Relaxed structures from a DFT study of an ordered monolayer of the alkene C6H12 (C-H* + R-CH=CH2 → C-CH2CH2R*, R = butyl) on diamond(111), with one H on each top C atom

They can include metastable forms, forms that only their symmetry keeps from distorting, and reference structures, such as a clean host or a free molecule. Many lattices were held, and may come from another functional. Learned potentials proposed many of the starting structures, and made any amorphous part.

A slab (54 C and 38 H atoms), relaxed in rev-vdW-DF2 with the first 21 atoms held:
92
Lattice="-8.8039 -2.1784 0 0 -4.3568 0 0 0 36" pbc="T T F"
H -7.546 -5.809 1
H -6.289 -3.631 1
H -3.773 -3.631 1
H -1.258 -3.631 1
H -5.031 -1.452 1
H -2.515 -1.452 1
H 0 -1.452 1
C -7.546 -5.809 2.101
C -6.289 -3.631 2.101
C -3.773 -3.631 2.101
C -1.258 -3.631 2.101
C -5.031 -1.452 2.101
C -2.515 -1.452 2.101
C 0 -1.452 2.101
C -7.546 -4.357 2.614
C -5.031 -4.357 2.614
C -2.515 -4.357 2.614
C -6.289 -2.178 2.614
C -3.773 -2.178 2.614
C -1.258 -2.178 2.614
C 0 0 2.614
C -7.547 -4.356 4.162
C -5.031 -4.359 4.159
C -2.515 -4.356 4.162
C -6.291 -2.178 4.157
C -3.771 -2.178 4.154
C -1.257 -2.179 4.164
C -0.001 -0.001 4.165
C -8.797 -5.086 4.679
C -6.296 -5.085 4.676
C -3.767 -5.085 4.672
C -7.546 -2.899 4.682
C -5.029 -2.905 4.659
C -2.517 -2.898 4.679
C -1.264 -0.73 4.681
C -8.8 -5.086 6.229
C -6.293 -5.085 6.228
C -3.774 -5.085 6.22
C -7.544 -2.901 6.241
C -5.028 -2.903 6.192
C -2.521 -2.901 6.236
C -1.266 -0.73 6.235
C -6.272 -3.627 6.695
C -3.783 -3.634 6.699
C -1.257 -3.628 6.696
C -5.03 -1.453 6.681
C -0.001 -1.457 6.707
C -7.556 -5.812 6.795
C -2.537 -1.453 6.789
H -8.801 -3.645 7.803
H -6.202 -3.609 7.796
H -3.818 -3.641 7.803
H -1.23 -3.615 7.788
H -5.013 -1.459 7.771
C -7.421 -5.754 8.375
C -2.454 -1.411 8.37
H -2.04 -4.789 8.639
H -7.237 -4.703 8.641
H -6.471 -1.894 8.611
H -1.662 -2.114 8.66
H -4.338 -5.192 9.38
H -8.646 -2.945 9.405
H -4.075 -2.587 9.353
C -3.556 -1.615 9.438
C -8.356 -6.244 9.5
H -0.493 -3.489 9.549
C -7.626 -6.083 10.84
H -6.694 -2.324 10.809
C -2.908 -1.52 10.825
H -2.449 -4.875 10.938
H -2.068 -2.242 10.884
H -7.302 -5.028 10.96
H -4.708 -5.422 11.948
H -8.799 -3.189 11.924
H -4.294 -2.787 11.908
C -3.856 -1.771 11.996
H -0.559 -3.703 12.123
C -8.448 -2.146 12.056
H -6.758 -2.671 13.288
C -3.153 -1.632 13.348
H -2.742 -4.965 13.434
H -2.277 -2.309 13.367
C -7.662 -2.039 13.363
H -7.295 -5.358 13.479
H -4.446 -2.957 14.505
C -4.052 -1.927 14.547
H -0.015 -1.307 14.517
C -8.469 -2.443 14.595
H -4.916 -1.243 14.575
H -0.557 -3.982 14.715
H -7.87 -2.357 15.516
H -3.505 -1.817 15.497

A slab (54 C and 38 H atoms), relaxed in rev-vdW-DF2 with the first 21 atoms held:
92
Lattice="-8.8039 -2.1784 0 0 -4.3568 0 0 0 36" pbc="T T F"
H -7.546 -5.809 1
H -6.289 -3.631 1
H -3.773 -3.631 1
H -1.258 -3.631 1
H -5.031 -1.452 1
H -2.515 -1.452 1
H 0 -1.452 1
C -7.546 -5.809 2.101
C -6.289 -3.631 2.101
C -3.773 -3.631 2.101
C -1.258 -3.631 2.101
C -5.031 -1.452 2.101
C -2.515 -1.452 2.101
C 0 -1.452 2.101
C -7.546 -4.357 2.614
C -5.031 -4.357 2.614
C -2.515 -4.357 2.614
C -6.289 -2.178 2.614
C -3.773 -2.178 2.614
C -1.258 -2.178 2.614
C 0 0 2.614
C -7.547 -4.356 4.163
C -5.031 -4.358 4.157
C -2.514 -4.355 4.162
C -6.292 -2.178 4.153
C -3.771 -2.178 4.155
C -1.257 -2.179 4.167
C -0.001 -0.001 4.167
C -8.798 -5.088 4.685
C -6.295 -5.085 4.67
C -3.765 -5.086 4.671
C -7.546 -2.899 4.68
C -5.033 -2.904 4.658
C -2.515 -2.898 4.68
C -1.264 -0.729 4.682
C -8.796 -5.087 6.244
C -6.286 -5.085 6.215
C -3.769 -5.084 6.216
C -7.54 -2.902 6.237
C -5.034 -2.902 6.19
C -2.519 -2.901 6.238
C -1.263 -0.729 6.238
C -6.279 -3.637 6.694
C -3.79 -3.629 6.683
C -1.261 -3.634 6.718
C -5.029 -1.449 6.679
C 0 -1.45 6.705
C -7.52 -5.81 6.791
C -2.512 -1.453 6.793
H -6.246 -3.658 7.796
H -3.862 -3.624 7.781
H -1.284 -3.641 7.818
H -5.031 -1.435 7.77
H -0.019 -1.44 7.799
C -7.575 -5.777 8.374
C -2.676 -1.426 8.369
H -3.087 -4.8 8.638
H -3.499 -2.115 8.599
H -7.932 -4.781 8.667
H -8.397 -2.089 8.654
H -5.818 -2.573 9.159
H -1.123 -2.645 9.392
C -6.459 -1.714 9.414
H -5.777 -5.203 9.52
C -1.662 -1.691 9.496
H -0.896 -0.898 9.553
H -7.751 -2.904 10.659
H -3.09 -2.607 10.834
C -7.099 -2.016 10.773
C -2.426 -1.72 10.827
H -3.1 -0.84 10.883
H -7.769 -5.539 11.063
H -5.381 -3.061 11.575
C -6.105 -2.288 11.903
H -0.775 -2.544 11.963
C -1.532 -1.742 12.065
H -5.507 -1.379 12.109
H -0.966 -0.792 12.125
H -7.38 -3.671 12.955
C -6.797 -2.76 13.183
H -2.824 -2.935 13.313
C -2.311 -1.957 13.362
H -3.113 -1.198 13.435
H -7.538 -1.999 13.496
H -5.097 -3.812 14.057
C -5.84 -3.046 14.338
H -0.617 -2.636 14.559
H -5.286 -2.139 14.633
C -1.432 -1.894 14.61
H -0.968 -0.9 14.719
H -6.38 -3.414 15.225
H -2.012 -2.097 15.524

A slab (54 C and 38 H atoms), relaxed in rev-vdW-DF2 with the first 21 atoms held:
92
Lattice="-8.8039 -2.1784 0 0 -4.3568 0 0 0 36" pbc="T T F"
H -7.546 -5.809 1
H -6.289 -3.631 1
H -3.773 -3.631 1
H -1.258 -3.631 1
H -5.031 -1.452 1
H -2.515 -1.452 1
H 0 -1.452 1
C -7.546 -5.809 2.101
C -6.289 -3.631 2.101
C -3.773 -3.631 2.101
C -1.258 -3.631 2.101
C -5.031 -1.452 2.101
C -2.515 -1.452 2.101
C 0 -1.452 2.101
C -7.546 -4.357 2.614
C -5.031 -4.357 2.614
C -2.515 -4.357 2.614
C -6.289 -2.178 2.614
C -3.773 -2.178 2.614
C -1.258 -2.178 2.614
C 0 0 2.614
C -7.547 -4.356 4.167
C -5.031 -4.359 4.158
C -2.514 -4.356 4.161
C -6.292 -2.177 4.154
C -3.771 -2.177 4.151
C -1.256 -2.179 4.165
C -0.001 -0.001 4.167
C -8.799 -5.088 4.686
C -6.295 -5.086 4.677
C -3.767 -5.087 4.67
C -7.546 -2.897 4.682
C -5.032 -2.902 4.652
C -2.515 -2.898 4.676
C -1.263 -0.731 4.683
C -6.289 -5.085 6.233
C -3.772 -5.084 6.217
C -7.542 -2.9 6.241
C -5.029 -2.9 6.177
C -2.523 -2.899 6.227
C 0.001 -2.909 6.245
C -1.264 -0.729 6.239
C -8.8 -3.633 6.711
C -6.269 -3.625 6.688
C -3.79 -3.629 6.674
C -1.267 -3.633 6.712
C -5.024 -1.457 6.687
C -7.552 -5.811 6.802
C -2.528 -1.442 6.786
H -1.286 -3.652 7.809
H -8.774 -3.636 7.808
H -6.19 -3.601 7.788
H -3.857 -3.625 7.766
H -4.993 -1.486 7.787
C -7.412 -5.756 8.384
C -2.517 -1.559 8.368
H -7.122 -4.728 8.642
H -2.891 -2.56 8.592
H -6.522 -1.991 8.641
H -1.468 -1.603 8.686
H -4.227 -4.725 9.169
C -3.203 -5.034 9.436
H -0.527 -3.316 9.448
H -8.767 -2.812 9.421
C -8.425 -6.123 9.484
H -2.631 -4.11 9.618
H -3.957 -2.334 10.596
C -3.306 -1.453 10.754
C -7.785 -5.933 10.865
H -6.863 -2.19 10.934
H -7.457 -4.879 10.981
H -2.31 -1.856 11.029
H -4.818 -4.522 11.614
C -3.853 -4.98 11.914
H -0.851 -3.514 11.924
H -0.253 -0.82 11.883
C -8.733 -6.302 12.005
H -3.166 -4.139 12.12
H -4.766 -2.26 12.979
C -4.06 -1.438 13.191
C -8.13 -6.118 13.396
H -7.802 -5.068 13.512
H -7.213 -2.375 13.481
H -3.104 -1.922 13.468
H -5.522 -4.467 14.118
C -4.574 -4.97 14.37
H -0.626 -0.996 14.432
C -0.298 -4.303 14.517
H -1.202 -3.671 14.476
H -3.85 -4.191 14.659
H -4.757 -1.247 15.253
H -8.645 -6.352 15.51

A slab (30 C and 20 H atoms), relaxed in rev-vdW-DF2 with the first 12 atoms held:
50
Lattice="-5.0308 0 0 0 -4.3568 0 0 0 36" pbc="T T F"
H -3.773 -3.631 1
H -1.258 -3.631 1
H -2.515 -1.452 1
H 0 -1.452 1
C -3.773 -3.631 2.101
C -1.258 -3.631 2.101
C -2.515 -1.452 2.101
C 0 -1.452 2.101
C -3.773 -2.178 2.614
C -1.258 -2.178 2.614
C -2.515 0 2.614
C 0 0 2.614
C -2.517 -4.355 4.163
C -3.771 -2.178 4.158
C -1.259 -2.178 4.158
C 0 -0.003 4.162
C -5.028 -2.905 4.663
C -2.515 -2.898 4.682
C -3.768 -0.729 4.679
C -1.266 -0.729 4.676
C -5.027 -2.903 6.197
C -2.515 -2.901 6.245
C -3.774 -0.728 6.236
C -1.266 -0.728 6.225
C -3.779 -3.632 6.708
C -1.243 -3.63 6.69
C -0.007 -1.454 6.693
C -2.528 -1.449 6.798
H -3.81 -3.635 7.813
H -1.172 -3.627 7.79
H -0.024 -1.462 7.786
C -2.421 -1.435 8.384
H -1.721 -2.236 8.663
H -1.888 -0.519 8.68
H -4.175 -2.456 9.272
C -3.558 -1.552 9.422
H -4.252 -0.692 9.378
C -2.968 -1.624 10.836
H -2.169 -2.392 10.857
H -2.473 -0.664 11.086
H -4.505 -2.917 11.632
C -4.005 -1.965 11.906
H -4.805 -1.197 11.916
H -2.578 -2.834 13.273
C -3.408 -2.102 13.307
H -2.951 -1.139 13.604
H -4.878 -3.51 14.087
C -4.435 -2.535 14.352
H -0.228 -1.806 14.424
H -3.984 -2.632 15.352

A slab (30 C and 20 H atoms), relaxed in rev-vdW-DF2 with the first 12 atoms held:
50
Lattice="2.5154 4.3568 0 -2.5154 4.3568 0 0 0 36" pbc="T T F"
H 0 2.905 1
H -1.258 5.083 1
H 1.258 5.083 1
H 0 7.261 1
C 0 2.905 2.101
C -1.258 5.083 2.101
C 1.258 5.083 2.101
C 0 7.261 2.101
C 0 0 2.614
C -1.258 2.178 2.614
C 1.258 2.178 2.614
C 0 4.357 2.614
C -1.258 2.178 4.169
C 1.257 2.177 4.158
C -2.514 4.356 4.157
C -0.001 4.358 4.158
C 0.005 1.446 4.677
C -1.257 3.638 4.677
C 1.258 3.631 4.667
C -0.007 5.808 4.678
C 0.004 1.444 6.229
C -1.253 3.634 6.23
C 1.257 3.631 6.209
C -0.006 5.81 6.233
C 0.002 2.897 6.696
C 1.251 5.084 6.697
C 0.004 7.27 6.7
C -1.252 5.074 6.794
H 0.004 2.883 7.789
H 1.221 5.083 7.8
H 0.019 7.306 7.804
C -1.306 5.17 8.38
H 0.152 0.878 8.671
H -0.909 6.16 8.651
H 0.388 4.015 9.22
H -1.185 3.238 9.444
C -0.676 4.222 9.424
H -0.185 1.43 10.752
C -0.734 4.848 10.826
H -0.174 5.804 10.803
C 0.391 0.75 11.408
H 2.336 4.156 11.442
H -0.18 4.192 11.524
C 0.47 1.358 12.811
H 1.048 2.301 12.755
H 1.023 6.671 12.828
C -0.89 1.631 13.448
H -1.459 5.043 13.464
H 1.049 5.055 13.566
H -0.784 2.088 14.445

A slab (30 C and 20 H atoms), relaxed in rev-vdW-DF2 with the first 12 atoms held:
50
Lattice="2.5154 4.3568 0 -2.5154 4.3568 0 0 0 36" pbc="T T F"
H 0 2.905 1
H -1.258 5.083 1
H 1.258 5.083 1
H 0 7.261 1
C 0 2.905 2.101
C -1.258 5.083 2.101
C 1.258 5.083 2.101
C 0 7.261 2.101
C 0 0 2.614
C -1.258 2.178 2.614
C 1.258 2.178 2.614
C 0 4.357 2.614
C 0 0.001 4.158
C -1.258 2.178 4.169
C -0.001 4.356 4.157
C -1.257 6.534 4.158
C 0.007 1.451 4.678
C -1.259 3.638 4.677
C 1.257 3.631 4.667
C -0.005 5.803 4.678
C 0.006 1.453 6.232
C -1.263 3.633 6.23
C 1.258 3.631 6.21
C -0.004 5.801 6.229
C -0.005 2.912 6.701
C 1.266 5.084 6.697
C -0.003 7.254 6.697
C -1.263 5.073 6.793
H -0.021 2.945 7.805
H 1.298 5.086 7.799
H -0.006 7.243 7.79
C -1.209 5.165 8.377
H 0.924 1.802 8.649
H -0.151 5.214 8.675
H 2.104 4.087 9.286
H -1.393 3.212 9.398
C -1.839 4.224 9.427
H 0.524 1.525 10.789
C -1.622 4.839 10.816
H -0.536 4.908 11.018
H 0.908 6.445 11.531
H 1.674 3.875 11.685
C -2.305 4.093 11.963
C -1.613 2.796 12.378
H -0.552 3.013 12.607
H 0.158 0.398 12.846
H -0.831 6.309 13.395
C 0.235 6.508 13.592
H 0.708 5.552 13.867
H 0.29 7.177 14.467

A slab (36 C and 22 H atoms), relaxed in rev-vdW-DF2 with the first 15 atoms held:
58
Lattice="-6.2885 2.1784 0 0 -4.3568 0 0 0 36" pbc="T T F"
H -1.258 -3.631 1
H -5.031 -1.452 1
H -2.515 -1.452 1
H 0 -1.452 1
H -3.773 0.726 1
C -1.258 -3.631 2.101
C -5.031 -1.452 2.101
C -2.515 -1.452 2.101
C 0 -1.452 2.101
C -3.773 0.726 2.101
C -3.773 -2.178 2.614
C -1.258 -2.178 2.614
C -5.031 0 2.614
C -2.515 0 2.614
C 0 0 2.614
C -6.286 -2.177 4.158
C -3.775 -2.177 4.162
C -1.256 -2.18 4.158
C -5.03 0.001 4.169
C -2.519 -0.001 4.157
C -2.517 -2.906 4.665
C -6.283 -0.73 4.681
C -3.778 -0.729 4.686
C -1.258 -0.724 4.659
C -5.03 1.459 4.685
C -2.515 -2.905 6.204
C -6.287 -0.729 6.239
C -1.259 -0.724 6.19
C -5.031 1.457 6.249
C -3.771 -0.729 6.252
C -1.268 -3.635 6.699
C -2.496 -1.457 6.691
C -0.016 -1.449 6.693
C -3.766 0.729 6.717
C -5.023 -1.45 6.809
H -1.313 -3.648 7.81
H -2.416 -1.48 7.786
H -0.093 -1.435 7.792
H -3.739 0.749 7.823
C -5.13 -1.429 8.395
H -5.749 -2.286 8.704
H -5.747 -0.562 8.673
H -3.221 -0.636 9.166
H -3.428 -2.37 9.426
C -3.969 -1.405 9.408
H -1.637 -1.39 10.776
C -4.493 -1.095 10.816
H -4.775 -0.024 10.857
H -5.426 -1.659 11.004
H -2.081 0.182 11.448
C -2.056 -0.901 11.676
C -3.481 -1.413 11.926
H -3.435 -2.51 12.066
H -0.103 -0.82 12.667
C -1.131 -1.161 12.865
H -3.849 -1.001 12.884
H -1.085 -2.238 13.1
H -1.49 -0.64 13.769

A slab (36 C and 22 H atoms), relaxed in rev-vdW-DF2 with the first 15 atoms held:
58
Lattice="-6.2885 2.1784 0 0 -4.3568 0 0 0 36" pbc="T T F"
H -1.258 -3.631 1
H -5.031 -1.452 1
H -2.515 -1.452 1
H 0 -1.452 1
H -3.773 0.726 1
C -1.258 -3.631 2.101
C -5.031 -1.452 2.101
C -2.515 -1.452 2.101
C 0 -1.452 2.101
C -3.773 0.726 2.101
C -3.773 -2.178 2.614
C -1.258 -2.178 2.614
C -5.031 0 2.614
C -2.515 0 2.614
C 0 0 2.614
C 0 -4.356 4.168
C -3.775 -2.18 4.158
C -1.256 -2.178 4.161
C -5.033 0.001 4.158
C -2.512 -0.001 4.157
C -2.514 -2.905 4.666
C 0 -2.898 4.685
C -3.773 -0.723 4.659
C -1.252 -0.73 4.683
C -5.037 1.448 4.681
C -2.516 -2.904 6.208
C 0 -2.901 6.25
C -3.773 -0.723 6.19
C -1.26 -0.729 6.244
C -5.033 1.449 6.241
C -1.265 -3.633 6.715
C -2.533 -1.452 6.691
C -5.015 -1.449 6.695
C -3.764 0.723 6.699
C -0.011 -1.45 6.808
H -1.292 -3.642 7.818
H -4.935 -1.438 7.794
H -2.607 -1.449 7.787
H -3.718 0.709 7.81
C -6.198 0.743 8.394
H -5.479 -0.04 8.673
H -5.69 1.671 8.699
H -1.69 -2.474 9.189
C -1.063 -1.593 9.407
H -1.74 -0.721 9.383
C -0.521 -1.773 10.834
H -5.927 -0.263 10.795
H -3.251 -1.216 11.106
H -0.157 -0.807 11.233
H -1.877 -3.357 11.328
C -1.555 -2.4 11.776
C -2.796 -1.549 12.06
H -4.241 1.196 12.341
H -2.49 -0.634 12.593
H -1.074 -2.658 12.739
C -3.85 -2.287 12.886
H -4.704 -1.631 13.124
H -3.429 -2.649 13.839

A slab (36 C and 22 H atoms), relaxed in rev-vdW-DF2 with the first 15 atoms held:
58
Lattice="-6.2885 2.1784 0 0 -4.3568 0 0 0 36" pbc="T T F"
H -1.258 -3.631 1
H -5.031 -1.452 1
H -2.515 -1.452 1
H 0 -1.452 1
H -3.773 0.726 1
C -1.258 -3.631 2.101
C -5.031 -1.452 2.101
C -2.515 -1.452 2.101
C 0 -1.452 2.101
C -3.773 0.726 2.101
C -3.773 -2.178 2.614
C -1.258 -2.178 2.614
C -5.031 0 2.614
C -2.515 0 2.614
C 0 0 2.614
C -6.286 -2.178 4.157
C -3.775 -2.177 4.161
C -1.255 -2.18 4.158
C -5.03 0.001 4.168
C -2.519 -0.001 4.157
C -2.516 -2.905 4.665
C -6.282 -0.731 4.68
C -3.778 -0.729 4.686
C -1.257 -0.724 4.659
C -5.031 1.459 4.684
C -2.515 -2.905 6.204
C -6.286 -0.73 6.239
C -1.258 -0.725 6.191
C -5.031 1.456 6.245
C -3.771 -0.728 6.252
C -1.268 -3.635 6.698
C -2.497 -1.456 6.693
C -0.014 -1.45 6.692
C -3.766 0.731 6.716
C -5.022 -1.452 6.808
H -1.313 -3.649 7.809
H -2.42 -1.472 7.79
H -0.087 -1.442 7.792
H -3.741 0.756 7.82
C -5.129 -1.45 8.396
H -5.679 -2.353 8.699
H -5.81 -0.633 8.676
H -3.322 -0.477 9.218
H -3.325 -2.235 9.399
C -3.977 -1.342 9.416
C -4.532 -1.178 10.835
H -5.242 -0.327 10.851
H -5.121 -2.073 11.119
H -2.831 -0.054 11.543
H -2.733 -1.787 11.883
C -3.432 -0.928 11.868
H -4.689 0.156 13.247
C -3.956 -0.672 13.281
H -4.513 -1.56 13.633
H -2.289 0.566 13.944
C -2.842 -0.331 14.27
H -2.116 -1.157 14.352
H -3.237 -0.132 15.278
